Relaxed structures from a DFT study of these cases:
- C on O's site with added H near the interface of amorphous SiO2 on amorphous InGaZnO4
- C on O's site near the interface of amorphous SiO2 on amorphous InGaZnO4

They can include metastable forms and reference structures, such as a clean host or a free molecule. Learned potentials proposed many of the starting structures, and made any amorphous part.

A periodic cell (Ga20In20O150Si35Zn20), relaxed in r2SCAN:
245
Lattice="11 0 0 0 11 0 0 0 26.3236" pbc="T T T"
Si 9.177 10.027 0.132
O 6.514 1.801 0.244
O 7.508 9.962 0.191
O 4.359 10.316 0.347
O 4.372 3.582 0.543
Zn 0.354 5.682 0.548
O 1.421 7.372 0.517
O 9.694 0.495 0.624
O 1.724 2.409 0.645
Ga 6.07 0.084 0.685
Zn 8.517 2.064 0.663
O 1.598 10.304 0.652
In 5.227 5.676 0.893
O 6.714 7.196 1.053
O 9.848 8.914 1.106
O 9.485 5.843 1.166
In 0.645 0.867 1.643
Zn 2.696 3.687 1.912
Ga 0.697 8.655 1.861
In 8.597 7.43 2.094
O 8.871 3.142 2.192
O 0.921 4.723 2.2
Zn 4.281 9.596 2.365
O 5.99 10.924 2.484
O 4.184 5.447 2.637
O 2.373 8.587 2.736
Ga 10.467 3.708 2.881
O 3.264 0.122 3.075
O 5.968 2.967 3.079
O 10.686 7.504 3.13
O 0.385 10.294 3.127
O 0.286 2.085 3.296
Zn 3.392 7.072 3.41
O 3.215 2.928 3.571
In 4.804 1.364 3.706
Zn 7.758 2.57 3.661
O 4.872 8.329 3.737
Ga 5.392 4.558 3.77
O 8.011 8.602 3.788
O 6.948 5.676 3.918
Zn 0.581 5.949 3.936
Ga 2.068 10.089 3.992
Zn 7.173 10.376 3.975
O 8.427 0.828 4.394
Zn 6.446 7.467 4.42
O 10.147 4.617 4.508
In 10.564 0.668 4.722
O 2.301 6.245 4.79
In 9.852 8.322 4.911
Ga 2.484 2.315 5.104
O 5.649 10.928 5.216
O 1.734 0.658 5.373
O 4.778 4.753 5.507
O 2.574 9.129 5.507
O 7.254 3.189 5.577
In 8.108 5.17 5.62
Zn 4.629 9.172 5.58
O 4.265 2.099 5.809
O 10.682 9.909 5.886
Ga 3.05 5.078 6.054
O 0.153 7.023 6.059
O 1.855 3.645 6.278
Zn 10.816 3.773 6.271
O 8.546 7.263 6.306
O 10.2 1.922 6.37
Ga 1.883 7.616 6.37
O 5.882 7.814 6.378
In 8.054 1.37 6.482
Ga 5.58 3.49 6.745
Ga 4.845 0.684 6.871
O 8.049 10.284 7.133
O 9.435 4.839 7.241
Ga 7.425 8.523 7.207
In 1.965 10.542 7.238
O 3.136 6.475 7.267
O 4.27 10.035 7.416
O 6.675 4.963 7.537
O 6.155 1.759 7.605
Ga 10.154 6.609 7.616
Zn 5.183 6.422 7.698
Zn 9.906 9.855 7.697
O 4.124 3.983 8.015
O 1.642 8.599 8.009
O 2.994 1.226 8.158
Zn 10.475 1.762 8.423
O 8.561 2.28 8.407
Ga 2.535 3.022 8.399
Ga 8.086 4.165 8.631
O 9.612 8.131 8.602
O 0.228 10.967 8.575
O 0.528 5.932 8.664
O 0.737 3.201 8.802
O 6.848 8.368 8.98
In 5.034 9.34 9.29
Ga 6.978 1.523 9.45
In 2.169 7.02 9.363
O 4.397 7.079 9.54
O 5.575 0.35 9.895
O 6.756 3.378 9.857
Zn 4.932 3.906 9.896
Ga 0.017 4.575 9.931
O 9.135 5.073 9.881
Zn 1.028 9.944 10.013
O 3.21 9.853 10.154
In 3.515 0.913 10.322
O 3.202 2.977 10.317
In 8.469 7.938 10.3
O 8.234 1.174 10.802
O 1.431 5.424 11.008
O 1.379 8.294 10.995
Ga 5.291 6.675 11.142
O 1.445 0.525 11.197
O 10.48 3.185 11.275
O 7.107 6.648 11.369
O 4.734 4.98 11.593
O 9.686 6.887 11.72
Ga 0.664 1.995 11.836
In 8.113 2.996 11.822
Zn 2.708 4.239 11.815
Ga 8.481 5.431 11.896
O 5.005 8.43 11.885
O 8.114 9.234 11.996
In 2.971 9.242 12.191
O 5.879 2.325 12.261
Zn 8.234 0.13 12.354
In 0.667 6.88 12.415
O 3.961 0.295 12.472
Ga 6.437 9.111 12.765
O 1.891 2.719 13.039
Si 5.307 1.061 13.101
O 2.644 7.391 13.213
O 10.627 8.86 13.311
O 6.388 10.876 13.304
Zn 8.96 7.831 13.484
O 8.499 1.674 13.576
In 5.195 3.939 13.564
O 3.271 4.872 13.717
O 10.847 0.777 13.769
O 1.8 10.131 13.911
O 0.647 5.419 14.031
O 9.018 5.883 13.976
In 2.628 1.044 14.086
Si 0.177 10.119 14.137
Si 3.364 6.417 14.272
O 5.011 6.579 14.301
O 7.067 8.197 14.288
O 4.61 1.839 14.37
Si 9.759 1.865 14.545
O 10.191 3.425 14.622
Si 10.208 5.089 14.713
Zn 1.905 3.837 14.849
O 6.816 4.276 14.802
Si 5.775 7.744 15.149
O 4.66 8.986 15.073
O 10.445 9.939 15.583
O 1.881 1.969 15.814
O 6.879 3.37 15.828
O 2.812 6.685 15.771
O 9.662 1.352 16.068
O 3.239 4.188 16.262
O 10.293 5.575 16.262
Si 4.381 9.852 16.442
O 3.133 10.878 16.362
O 5.767 10.634 16.637
O 6.062 7.371 16.693
Si 9.775 10.874 16.733
Si 2.752 1.365 17.05
O 6.052 3.954 16.951
Si 2.958 5.559 16.983
O 8.285 10.498 17.219
O 4.19 1.929 17.474
O 4.109 8.788 17.619
Si 6.859 0.055 17.741
Si 10.949 5.654 17.722
O 1.545 5.407 17.765
O 6.771 1.65 17.95
Si 5.535 2.709 17.898
O 4.096 6.15 18.017
Si 5.018 7.474 17.964
O 10.779 10.724 17.976
O 1.842 1.27 18.386
O 10.84 7.125 18.422
O 10.189 4.549 18.608
Si 0.415 0.795 18.999
O 10.3 1.962 19.089
O 6.481 10.372 19.146
O 5.251 3.361 19.338
O 5.778 7.842 19.361
O 2.211 8.002 19.649
Si 10.202 3.428 19.754
Si 0.681 7.432 19.774
Si 5.727 9.325 20.093
O 4.152 9.656 20.328
O 0.634 0.124 20.443
O 2.974 4.341 20.367
O 8.858 3.615 20.634
Si 4.529 3.964 20.627
O 0.847 6.071 20.631
O 10.852 8.573 20.561
O 0.527 3.517 20.674
Si 3.065 8.611 20.905
O 5.293 5.339 21.019
Si 1.554 4.686 21.062
Si 0.51 9.814 21.376
O 6.407 9.438 21.54
O 3.813 7.444 21.756
O 4.646 2.93 21.873
O 2.003 9.38 21.855
Si 8.533 3.878 22.192
Si 4.889 6.328 22.227
O 8.373 5.472 22.51
O 7.185 3.093 22.599
O 10.579 10.086 22.646
O 5.799 0.775 22.701
O 1.746 4.747 22.655
O 6.25 7.012 22.747
O 8.753 8.111 22.84
Si 5.763 2.372 22.91
Si 6.481 10.323 22.91
O 9.827 3.391 23.02
O 8.064 10.634 23.135
Si 7.81 6.831 23.163
O 4.223 5.413 23.409
Si 9.25 9.575 23.384
Si 2.723 4.986 23.901
O 5.845 9.544 24.162
O 5.341 2.707 24.437
Si 10.311 3.354 24.564
O 0.474 2.229 24.684
O 2.211 6.281 24.728
O 2.687 3.605 24.754
O 7.739 6.759 24.791
O 9.591 9.571 24.961
O 2.728 0.832 25.117
O 2.697 9.004 25.089
O 10.691 4.823 25.172
Si 1.958 2.275 25.361
O 8.935 3.041 25.395
In 6.255 8.215 25.628
Si 2.632 7.495 25.724
In 8.519 5.119 25.884
Si 2.849 10.404 25.932
Si 5.635 3.085 25.985
O 6.565 4.44 26.095
O 4.199 7.214 26.183
